First-principles data

According to r2SCAN meta-GGA, orthorhombic BaH2 has an ωLO,max of 1027 cm⁻¹.
At the r2SCAN meta-GGA level, BaNb2O4 (Pbcm, No. 57) shows an ωLO,max of 680 cm⁻¹.
At the r2SCAN and r2SCAN+rVV10 level, PbF4 (I4/mmm, No. 139) shows an ωLO,max of 635 cm⁻¹.
At the r2SCAN+U and HSE06 level, Mg2VWO6 (P1, No. 1) shows an ωLO,max of 811 cm⁻¹.
According to r2SCAN meta-GGA, Hf2ZrNi4Sb4 (I-42m, No. 121) has an ωLO,max of 258 cm⁻¹.
At the r2SCAN+U and HSE06 level, pyrochlore Tm2Mn2O7 shows an ωLO,max of 721 cm⁻¹.
At the r2SCAN meta-GGA level, HP-Bi2O3 shows an ωLO,max of 612 cm⁻¹.
At the r2SCAN and r2SCAN+rVV10 level, GeAsP (C2, No. 5) shows an ωLO,max of 384 cm⁻¹.
At the r2SCAN meta-GGA level, Ca2Sn (Pnma) shows an ωLO,max of 206 cm⁻¹.
According to r2SCAN meta-GGA, KHo(CO3)2 (C2/c, No. 15) has an ωLO,max of 1660 cm⁻¹.
At the r2SCAN meta-GGA level, BiAu3O6 (C2/m, No. 12) shows an ωLO,max of 703 cm⁻¹.
According to r2SCAN meta-GGA, CuAuS4 (P2/c, No. 13) has an ωLO,max of 464 cm⁻¹.
According to r2SCAN and r2SCAN+rVV10, MgAl2TeSe3 (P1, No. 1) has an ωLO,max of 393 cm⁻¹.
At the r2SCAN meta-GGA level, cubic perovskite CsCaH3 shows an ωLO,max of 1121 cm⁻¹.
At the r2SCAN meta-GGA level, orthorhombic LaYO3 (Pnma) shows an ωLO,max of 612 cm⁻¹.
At the r2SCAN and PBEsol+U level, AgCrTiS4 (Cm, No. 8) shows an ωLO,max of 385 cm⁻¹.
At the r2SCAN meta-GGA level, NaHF2 (R-3m, No. 166) shows an ωLO,max of 2123 cm⁻¹.
According to r2SCAN meta-GGA, inverse spinel Mg2SnO4 (Imma, No. 74) has an ωLO,max of 724 cm⁻¹.
At the r2SCAN meta-GGA level, NaBiF6 (R-3, No. 148) shows an ωLO,max of 598 cm⁻¹.
At the r2SCAN meta-GGA level, LaYSb2O8 (I-4) shows an ωLO,max of 780 cm⁻¹.
At the r2SCAN+U and HSE06 level, Ruddlesden-Popper Ca2MnO4 (I41/acd, No. 142) shows an ωLO,max of 829 cm⁻¹.
At the r2SCAN meta-GGA level, Na3Y(BO3)2 (P21/c, No. 14) shows an ωLO,max of 1420 cm⁻¹.
According to r2SCAN meta-GGA, LaB3O6 (C2/c) has an ωLO,max of 1551 cm⁻¹.
According to r2SCAN and r2SCAN+rVV10, BiN2F3 (P21/m, No. 11) has an ωLO,max of 2405 cm⁻¹.
At the r2SCAN meta-GGA level, La2CrO6 (C2/c) shows an ωLO,max of 991 cm⁻¹.
At the r2SCAN meta-GGA level, Ba3LaIrO6 (R-3c, No. 167) shows an ωLO,max of 533 cm⁻¹.
According to r2SCAN meta-GGA, Ho3ScO6 (R-3, No. 148) has an ωLO,max of 647 cm⁻¹.
According to PBEsol+U, Ni3Cr2O8 (C2221, No. 20) has an ωLO,max of 878 cm⁻¹.
At the r2SCAN and r2SCAN+rVV10 level, Ag2SnSeS2 (Cmc21) shows an ωLO,max of 381 cm⁻¹.
At the r2SCAN meta-GGA level, MgHfN2 (Pnma, No. 62) shows an ωLO,max of 774 cm⁻¹.
According to r2SCAN meta-GGA, SrMg3TiN4 (Cm) has an ωLO,max of 800 cm⁻¹.
According to r2SCAN+U and HSE06, alpha-MnB2O4 has an ωLO,max of 1212 cm⁻¹.